At the HSE03 level, sulfur replacing phosphorus (site 1 of 2) in HfY5P6 [C2/m] (1 in 18) (remark: doubtful: the average over energy may be far from the value at the Fermi level itself, and can even change the other way) shows a density of states within about 0.4 eV of the Fermi energy of 0.178 states/eV per atom. According to r2SCAN+rVV10, scandium replacing niobium (6-fold site) in NbSeO5 [P1] (1 in 4) has a substitution energy E_sub of 0.5 eV. At the r2SCAN+D3(BJ) level, SnHf2S3Se3 [P3m1] shows an a of 3.702 Å and a lattice parameter c of 18.18 Å. At the r2SCAN+D3(BJ) level, Sb substituting for Bi (site 2 of 3) in Bi2Te [P-3m1] (1 in 24) shows an a of 4.459 Å, a lattice parameter c of 18.25 Å, an average of the 6 shortest interatomic distances from the doping site of 3.124 Å and a volumetric strain based on volume per atom of -0.364 %. At the GGA-PBEsol level, magnesium cyanamide (0 1 0) [Pnma] (4.9 Å film) shows an electron affinity (EA) of 1.9 eV. At the GGA-PBEsol level, the neutral palladium vacancy (next to 10 Co and 2 Pd) in Pd3Co5 [I4/mmm] (32-atom cell, Pd-rich) shows a formation energy of 2.1 eV. At the HSE level, the neutral calcium vacancy in Au2Ca [Imma] (24-atom cell, Ca-rich) (remark: doubtful: it includes the strain energy of another functional's geometry) shows a formation energy of 3.1 eV. At the PET-MAD-S 1.6 (machine-learned potential) level, Pb4Cd2Te5Se [C2/m] shows a ΔE_f of -0.5 eV per atom. At the HSE level, scandium replacing titanium (site 2 of 2) in SnTi4C2P [P-6m2] (1 in 16) shows a density of states within about 0.4 eV of the Fermi energy of 0.284 states/eV per atom. According to HSE, AuInSn [F-43m] (remark: doubtful: it includes the strain energy of another functional's geometry) has a ΔE_f of -0.2 eV per atom. At the GGA-PBEsol level, Fe4MnHf5 [P4/mmm] shows an a of 3.101 Å, a lattice parameter c of 15.53 Å, a D_calc of 13.02 g/cm^3, an average nearest-neighbor distance ⟨d_NN⟩ of 2.675 Å and a shortest interatomic distance of 2.662 Å. According to GGA-PBEsol, O substituting for N (site 1 of 5) in Ga3Al3N5P [Cm] (1 in 15) has a substitution energy E_sub of -1.0 eV. According to HLE17, gold replacing titanium in anatase (titania) (1 in 10) has a calculated HOMO-LUMO gap of 0.610 eV. According to r²SCAN, PtTi2Si2 (1 0 0) [P4/mbm] (6.2 Å film) has a surface energy γ of 2.1 J/m2. At the HSE12 level, Sn5NiY3 [P31m] shows a density of states within about 0.4 eV of the Fermi energy of 0.433 states/eV per atom. According to r²SCAN, BeZn3Te4 [P3m1] has a calculated largest energy gap near the Fermi level of 2.087 eV and a calculated HOMO-LUMO gap of 2.087 eV.